DFT results

Crystal & Symmetry & experiment & Theory & Result \\
\hline
Cs3TmS3 & C2/m, monoclinic & - & r²SCAN+rVV10 & density 4.04 g/cm³; energy above competing phases 49 meV/atom \\
Ca4Bi2O & I4/mmm & - & BSE on r²SCAN & linear dichroism of the O K edge 3.33 Mb; depth of the O K edge's first peak under the conduction band by the Bethe-Salpeter equation -0.7 eV \\
Y5Si2Bi2 & Cmce, orthorhombic & - & r²SCAN+rVV10 & density 6.37 g/cm³; energy above competing phases -9 meV/atom; cohesive energy 5.02 eV/atom; states at Fermi level 0.59 per eV per atom \\
CdZn4Te5(11-20) & P3m1, trigonal & - & r²SCAN+rVV10 & ionization energy 5.51 eV \\
Sb8S3 & P2_1/m, monoclinic & - & rev-vdW-DF2 & net moment 0.00 μB/atom \\
Pr3CdN & Pm-3m & - & r²SCAN & density 6.95 g/cm³; energy above competing phases -28 meV/atom; states at Fermi level 0.67 per eV per atom \\
AgCuSnTe3 & P2_1/m, monoclinic & - & r²SCAN+rVV10 & energy of formation -0.08 eV/atom \\
Sc2RhIn & Fm-3m & - & r²SCAN+rVV10 & volume 19.1 Å³/atom \\
Ba2Ge3 & Cmcm, orthorhombic & - & r²SCAN & root-mean-square Fermi velocity 4.44 10⁵ m/s; plasma frequency along a 2.41 eV; plasma frequency along b 1.23 eV; plasma frequency along c 4.76 eV \\
SmMg2Ga4(112) & Immm, orthorhombic & - & r²SCAN & surface energy 0.94 J/m2 \\
CaPbTi2O6 & Amm2, orthorhombic & - & r²SCAN & bulk modulus 91 GPa \\
MoAl12 & Im-3, cubic & density = 3.28 g/cm³ (pycnometric) & r²SCAN & density 3.27 g/cm³; energy above competing phases 16 meV/atom; cohesive energy 3.86 eV/atom; states at Fermi level 0.27 per eV per atom \\